DFT results

* Pd2LaGe2(100) surface (space group I4/mmm), thickness t = 6.5 Å: r2SCAN mean distance to the nearest neighbour 2.618 Å, distance between the film's outermost nuclei 4.612 Å, shortest distance between two atoms 2.436 Å
* CeNi2GaAs (space group I4mm), (100) surface, 8.1 Å film: PBEsol mean distance to the nearest neighbour 2.427 Å, distance between the film's outermost nuclei 6.683 Å, shortest distance between two atoms 2.310 Å
* Sn(100) surface (space group Imma), thickness t = 11.5 Å: PBE mean distance to the nearest neighbour 3.026 Å, distance between the film's outermost nuclei 8.413 Å, shortest distance between two atoms 3.026 Å
* FeCo(11-20) surface (space group R-3m), thickness t = 5.0 Å: PBEsol mean distance to the nearest neighbour 2.386 Å, distance between the film's outermost nuclei 3.697 Å, shortest distance between two atoms 2.365 Å
* body-centered cubic Au(110) surface, thickness t = 7.0 Å: PBE mean distance to the nearest neighbour 2.859 Å, distance between the film's outermost nuclei 4.667 Å, shortest distance between two atoms 2.859 Å
* TiVS4 (space group P2/m), sheet, 1 layer: PBE+D3(BJ) mean distance to the nearest neighbour 2.371 Å, height between the outermost atoms 2.948 Å, lattice constant a 3.253 Å, lattice constant b 5.639 Å
* M'-YTaO4 (space group P2/c), (010) surface, 5.5 Å film: PBE mean distance to the nearest neighbour 1.954 Å, distance between the film's outermost nuclei 4.562 Å, shortest distance between two atoms 1.847 Å
* Ga2AlAs2Sb (space group Pmn21), (100) surface, 6.2 Å film: PBEsol mean distance to the nearest neighbour 2.487 Å, distance between the film's outermost nuclei 4.800 Å, shortest distance between two atoms 2.435 Å
* AlCoRuNb(110) surface (space group P4mm), thickness t = 4.3 Å: PBEsol mean distance to the nearest neighbour 2.456 Å, distance between the film's outermost nuclei 2.364 Å, shortest distance between two atoms 2.421 Å
* NiNbSi(110) surface (space group F-43m), thickness t = 4.0 Å: PBE mean distance to the nearest neighbour 2.382 Å, distance between the film's outermost nuclei 2.119 Å, shortest distance between two atoms 2.339 Å
* TiS, (10-10) film, thickness ~8 Å, O replacing the outermost S atoms: PBE mean distance to the nearest neighbour 2.297 Å, height between the outermost atoms 6.457 Å, distance from a replaced site to the nearest atom of the rest of the film 2.157 Å
* AlIn2PSb2(11-20) surface (space group P3m1), thickness t = 6.5 Å: PBEsol mean distance to the nearest neighbour 2.606 Å, distance between the film's outermost nuclei 5.243 Å, shortest distance between two atoms 2.375 Å
* full-Heusler SnCo2V(110) surface, thickness t = 8.4 Å: PBEsol mean distance to the nearest neighbour 2.386 Å, distance between the film's outermost nuclei 6.990 Å, shortest distance between two atoms 2.294 Å
* PtPdS2, (100) film, ~9 Å slab cut parallel to {101} of the tetragonal parent structure, with Te occupying the outermost S sites: PBE mean distance to the nearest neighbour 2.366 Å, height between the outermost atoms 8.683 Å, distance from a replaced site to the nearest atom of the rest of the film 2.574 Å
* Pb2SnSi3Ge6(10-10) surface (space group P31m), thickness t = 18.7 Å: r2SCAN mean distance to the nearest neighbour 2.500 Å, distance between the film's outermost nuclei 18.19 Å, shortest distance between two atoms 2.362 Å
* ordered Hf0.5Zr0.5O2(001) surface (space group P21), thickness t = 5.2 Å: PBEsol mean distance to the nearest neighbour 1.976 Å, distance between the film's outermost nuclei 4.284 Å, shortest distance between two atoms 1.929 Å